| Formula | Functional | Remark | Result |
|---|---|---|---|
| isolated Ir adatom on Al(111) under 3% biaxial compressive strain | transition-state theory on PBEsol | not checked against measurements; the prefactor is assumed, and may be tenfold off | rate constant k_hop(25 °C) per path, easiest direction 2.5e+09 s⁻¹; rate constant k_hop(100 °C) per path, easiest direction 1.5e+10 s⁻¹; rate constant k_hop(250 °C) per path, easiest direction 1.3e+11 s⁻¹; rate constant k_hop(400 °C) per path, easiest direction 4.4e+11 s⁻¹ |
| F/WC(0001) (W-terminated, clean), single adatom | transition-state theory on r²SCAN+rVV10 | this method missed its lab check on barriers | rate constant k_hop(25 °C) per path, easiest direction 200 s⁻¹; rate constant k_hop(100 °C) per path, easiest direction 26000 s⁻¹; rate constant k_hop(250 °C) per path, easiest direction 7.2e+06 s⁻¹; rate constant k_hop(400 °C) per path, easiest direction 1.6e+08 s⁻¹ |
| lone bismuth adatom on monolayer MoTe2 | transition-state theory on PBEsol with r²SCAN+rVV10's prefactor | the same calculation in r2SCAN+rVV10 missed its lab check on barriers; a closer site of lower spin may have been missed; only a scale, as the barrier is under 3 kT | rate constant k_hop(250 °C) per path, easiest direction 6.6e+10 s⁻¹; rate constant k_hop(400 °C) per path, easiest direction 1.1e+11 s⁻¹ |
| single silver atom supported on bare m-ZrO2(-111) | transition-state theory on rev-vdW-DF2 with r²SCAN+rVV10's prefactor | the same calculation in r2SCAN+rVV10 missed its lab check on barriers; the search for paths was incomplete | rate constant k_hop(25 °C) per path, easiest direction 2.9e+08 s⁻¹; rate constant k_hop(100 °C) per path, easiest direction 1.9e+09 s⁻¹; rate constant k_hop(250 °C) per path, easiest direction 1.6e+10 s⁻¹; rate constant k_hop(400 °C) per path, easiest direction 5.2e+10 s⁻¹ |
| lone Co adatom on the Mg-alloyed Ru(0001) surface, with Mg in 25% of top-layer sites | transition-state theory on PBEsol | not checked against measurements; the added element's arrangement is assumed | rate constant k_hop(25 °C) per path, easiest direction 4.6e-12 s⁻¹; rate constant k_hop(100 °C) per path, easiest direction 3.2e-07 s⁻¹; rate constant k_hop(250 °C) per path, easiest direction 0.10 s⁻¹; rate constant k_hop(400 °C) per path, easiest direction 120 s⁻¹ |
| oxygen adatom on magnesium (0001) | transition-state theory on r²SCAN+rVV10 | this method missed its lab check on barriers | rate constant k_hop(25 °C) per path, easiest direction 0.012 s⁻¹; rate constant k_hop(100 °C) per path, easiest direction 12 s⁻¹; rate constant k_hop(250 °C) per path, easiest direction 36000 s⁻¹; rate constant k_hop(400 °C) per path, easiest direction 3e+06 s⁻¹ |
| one Al atom adsorbed on the W(110) slab with an applied equibiaxial tensile strain of 1.5% | transition-state theory on r²SCAN+rVV10 | not checked against measurements | rate constant k_hop(25 °C) per path, easiest direction 240 s⁻¹; rate constant k_hop(100 °C) per path, easiest direction 29000 s⁻¹; rate constant k_hop(250 °C) per path, easiest direction 6.5e+06 s⁻¹; rate constant k_hop(400 °C) per path, easiest direction 1.3e+08 s⁻¹ |
| one Co atom adsorbed on the Pt(111) slab with an applied equibiaxial tensile strain of 1.5% | transition-state theory on r²SCAN+rVV10 with PBEsol's prefactor | not checked against measurements; the slab's magnetism may be an artefact | rate constant k_hop(25 °C) per path, easiest direction 1.2e+09 s⁻¹; rate constant k_hop(100 °C) per path, easiest direction 6.2e+09 s⁻¹; rate constant k_hop(250 °C) per path, easiest direction 4e+10 s⁻¹; rate constant k_hop(400 °C) per path, easiest direction 1.1e+11 s⁻¹ |
| isolated Sb adatom on the clean (010) surface of NiSi (space group Pnma, shortest axis b) | transition-state theory on r²SCAN+rVV10 | this method missed its lab check on barriers; probably depends on the cell's size; the thin slab distorts; the surface is metastable, as it has a lower form | rate constant k_hop(25 °C) per path, easiest direction 2800 s⁻¹; rate constant k_hop(100 °C) per path, easiest direction 180000 s⁻¹; rate constant k_hop(250 °C) per path, easiest direction 2e+07 s⁻¹; rate constant k_hop(400 °C) per path, easiest direction 2.7e+08 s⁻¹ |
| lone titanium adatom on monolayer MoSe2 | transition-state theory on HSE06//r²SCAN+rVV10 with r²SCAN+rVV10's prefactor | the same calculation in r2SCAN+rVV10 missed its lab check on barriers | rate constant k_hop(25 °C) per path, easiest direction 650000 s⁻¹; rate constant k_hop(100 °C) per path, easiest direction 1.9e+07 s⁻¹; rate constant k_hop(250 °C) per path, easiest direction 8.6e+08 s⁻¹; rate constant k_hop(400 °C) per path, easiest direction 7.3e+09 s⁻¹ |
| a single Rh adatom on Rh(111) with a quarter monolayer of O | transition-state theory on r²SCAN+rVV10 | not checked against measurements; the slab's magnetism may be an artefact; the added element's arrangement is assumed; the prefactor is assumed, and may be tenfold off | rate constant k_hop(25 °C) per path, easiest direction 560000 s⁻¹; rate constant k_hop(100 °C) per path, easiest direction 1.8e+07 s⁻¹; rate constant k_hop(250 °C) per path, easiest direction 1e+09 s⁻¹; rate constant k_hop(400 °C) per path, easiest direction 1.1e+10 s⁻¹ |
| titanium adatom on iridium (100) | transition-state theory on r²SCAN+rVV10 | this method missed its lab check on barriers | rate constant k_hop(25 °C) per path, easiest direction 1.8e-05 s⁻¹; rate constant k_hop(100 °C) per path, easiest direction 0.053 s⁻¹; rate constant k_hop(250 °C) per path, easiest direction 480 s⁻¹; rate constant k_hop(400 °C) per path, easiest direction 75000 s⁻¹ |